Task: estimate the r2SCAN result for HfBi2PbBa4O12 in No. 148.
Answer: atomic volume 15.9 Å³ per atom